{"compound": "3C-SiC", "system": "Ta atom occupying a C lattice site, defect charge +1, Ta in a relaxed off-site position, scattering by free carriers excluded", "method": "r2SCAN + T-matrix and Boltzmann transport", "remark": "this method missed its lab check on dopants that give free carriers; the defect's scattering is probably a little low; may not be converged in the phonon mesh; rough, as it's largely extrapolated to long waves", "lattice thermal conductivity at 300 K (1e21 defects/cm³) [W/(m K)]": 36.9}
{"compound": "amorphous In-Ga-Zn oxide (In:Ga:Zn = 5:1:3)", "system": "O atom (bonded to 4 In; 3.89 Å from the defect) at an O vacancy holding one H (charge +1; as H on metal; the missing O was bonded to 3 In and 1 Zn; nearest metals In at 2.0 Å, In at 2.2 Å, Zn at 2.2 Å, In at 2.7 Å and In at 3.5 Å)", "method": "HSE06 on r2SCAN geometries", "remark": "such values missed their lab check; a learned potential made the glass", "quadrupole coupling C_Q of ¹⁷O [MHz]": 1.08}
{"compound": "formation of MoO(HCl)N* from MoO(NH)Cl* on the Mo/N-terminated (001) surface of β-Mo2N", "method": "optB88-vdW//rev-vdW-DF2", "remark": "the same calculation in rev-vdW-DF2 missed its lab check", "activation barrier from the adsorbed reactant [eV]": 2.52}
{"compound": "Ti-site co-substituted SrTiO3 perovskite (1 Y + 1 Ta, 8-f.u. cell)", "system": "most stable configuration found, fully relaxed, P1 symmetry, pseudocubic a ≤ b ≤ c, clamped single-domain values at 0 K", "method": "DFT-LDA", "remark": "the same calculation in r2SCAN+rVV10 missed its lab check; seems to include a switch that may be irreversible; the cell is polar, so this may be a frozen ferroelectric's response; omits the quantum motion that keeps real SrTiO3 non-polar", "permittivity between fields of ±1 MV/cm (along b)": 222, "polarization induced by 1 MV/cm (along b, in the stiffer sense) [μC/cm²]": 5.28, "energy density stored at 1 MV/cm (along b, in the stiffer sense) [J/cm³]": 2.46, "polarization induced by 1 MV/cm (along b, in the softer sense) [μC/cm²]": 33.94, "energy density stored at 1 MV/cm (along b, in the softer sense) [J/cm³]": 3.70}
{"compound": "gas-phase dissociative electron attachment e⁻ + Pd(allyl)F → Pd(allyl) + F⁻", "method": "PBE0-D3(BJ)//ωB97X-D3(BJ)", "remark": "not checked against measurements", "thermochemical threshold energy at 0 K [eV]": 1.11}
{"compound": "4H-SiC (P63mc) with P on 1.56% of the Si sites (7.6×10²⁰ cm⁻³)", "system": "periodic array of neutral dopants, site beside 4 C (quasi-cubic), at the undoped r2SCAN lattice, site symmetry 3m, no spin-orbit coupling", "method": "TASK on r2SCAN geometries", "remark": "the same calculation in HSE06 missed its lab check; another form is close in energy, and other methods may prefer it", "computed change in the band gap (undoped host with as many electrons in jellium) [eV]": -0.020, "optical effective mass (undoped host with as many electrons in jellium) [m_e]": 0.407, "unscreened plasma energy (undoped host with as many electrons in jellium) [eV]": 1.60}
{"compound": "H2 molecule at an interstitial site in amorphous InGaZnO with an In:Ga:Zn ratio of 5:1:6", "system": "mean over near-void sites", "method": "HSE06 (relaxed in HSE06) + transition-state theory with r2SCAN prefactors", "remark": "a learned potential made the glass; not checked against measurements", "log10 of the lowest-barrier hop's rate per second (charge 0, H2 moves to another place, at 100 °C)": -1.0, "log10 of the lowest-barrier hop's rate per second (charge 0, H2 moves to another place, at 250 °C)": 2.9, "log10 of the lowest-barrier hop's rate per second (charge 0, H2 moves to another place, at 400 °C)": 5.1}
{"compound": "short-circuited metal-ferroelectric-metal stack of orthorhombic Pca2_1 ZrO2(001) with VO2-terminated SrVO3(001) on both sides", "system": "8 cation planes thick, cubic perovskite SrVO3 strained to fit the film, abrupt single-domain model, polarization counted from cubic fluorite", "method": "spin-polarized r2SCAN+rVV10 on geometries relaxed without spin", "remark": "the same calculation in HSE06 missed its lab check; the electrode is strained by up to 6.3%; an electrode reconstructed; sensitive to spin", "electron barrier (interface that the polarization points away from) [eV]": 2.15, "electron barrier (interface that the polarization points toward) [eV]": 2.97, "hole barrier (interface that the polarization points away from) [eV]": 2.28, "hole barrier (interface that the polarization points toward) [eV]": 1.46}
{"compound": "CaPdIn", "space_group": "Pnma", "system": "r2SCAN structure, axes b < a < c", "method": "r2SCAN + spin-orbit coupling + Boltzmann transport with a constant mean free path", "remark": "not checked against measurements", "transverse orbital magnetoresistance Δρ/ρ (averaged over three axes, with field times mean free path at 100 T nm) [%]": 4.6, "transverse orbital magnetoresistance Δρ/ρ (averaged over three axes, with field times mean free path at 1000 T nm) [%]": 88, "longitudinal orbital magnetoresistance Δρ/ρ (averaged over three axes, with field times mean free path at 100 T nm) [%]": 1.6, "longitudinal orbital magnetoresistance Δρ/ρ (averaged over three axes, with field times mean free path at 1000 T nm) [%]": 22}
{"compound": "InGaZnO4", "space_group": "P2/m", "system": "complex formed by a W atom occupying an In lattice site and a Zn vacancy, q = +1 defect on the In lattice site with d(In–O) = 2.17–2.23 Å (×6), Ga/Zn row-ordered model", "method": "r2SCAN meta-GGA", "remark": "such values missed their lab check, which had only other elements", "initial-state Zn 2p binding-energy shift from the perfect crystal (one atom 2.9 Å from the defect's centre) [eV]": 0.53, "initial-state Ga 2p binding-energy shift from the perfect crystal (one atom 2.9 Å from the defect's centre) [eV]": 0.49, "initial-state Zn 2p binding-energy shift from the perfect crystal (one atom 4.3 Å from the defect's centre) [eV]": -0.05, "initial-state Ga 2p binding-energy shift from the perfect crystal (one atom 4.4 Å from the defect's centre) [eV]": -0.19, "initial-state Zn 2p binding-energy shift from the perfect crystal (one atom 4.4 Å from the defect's centre) [eV]": -0.17}
{"compound": "Ca substituting for Al at the (10-14) twin boundary in corundum Al2O3", "system": "charge state q = -1, one solute per 0.67 nm² of boundary", "method": "HSE06 hybrid DFT", "remark": "not checked against measurements; no finite-size charge correction; the two grains differ in potential", "segregation energy from a substitutional site in bulk Al2O3 (negative if bound) (most stable site) [eV]": -1.96}
{"compound": "near-interface Ga dangling bond backed by three N, Si3N4 on the polar faces of GaN", "system": "Si3N4/GaN interface 1, gallium-polar (0001) orientation of the GaN, 0.6 Å into the GaN", "method": "HSE06 hybrid DFT", "remark": "one site in one model", "net spin moment (charge state -1) [μB]": 0.00, "length of the Ga atom's shortest bond, to N (charge state -1) [Å]": 2.112, "intrinsic atomic orbital (IAO) charge of the Ga atom (charge state -1) [e]": 0.21}
{"compound": "unimolecular decomposition of BrF2(g) to BrF(g) and F(g)", "method": "B2GP-PLYP-D3(BJ)//ωB97X-D3(BJ)", "remark": "not checked against measurements", "bond dissociation energy at 0 K [eV]": 1.26}
{"compound": "clean W(110) surface", "system": "reaction C6H9* + H2 → hexyne + H* at a full inhibitor layer of 3-hexyne (bound by hexyne → C6H9* + ½ H2; 3.4 per nm²), supercell area of 1.48 nm²", "method": "r2SCAN+rVV10", "remark": "this method missed its lab check on layers' densities and losses", "reaction energy (from the separated reactants to the adsorbed products) [eV]": -1.29, "reaction energy (from the separated reactants to the separated products) [eV]": 2.86, "desorption energy of the gaseous product [eV]": 4.16}
{"compound": "unimolecular decomposition of ZrF3Cl(g) to ZrF3(g) and Cl(g)", "method": "B2GP-PLYP-D3(BJ)//ωB97X-D3(BJ)", "remark": "not checked against measurements", "bond dissociation energy at 0 K [eV]": 5.10}
{"compound": "bare Mo(110) surface", "system": "ordered monolayer of the phosphonic acid C12H11O3P (R-PO(OH)2 → RPO3H* + ½ H2, R = biphenyl-4-yl), surface density 4.77 molecules per nm², 2 in each cell", "method": "r2SCAN+rVV10 on rev-vdW-DF2 geometries", "remark": "this kind of calculation missed its lab check; such changes were mostly too negative", "change in work function on coating [eV]": -2.54}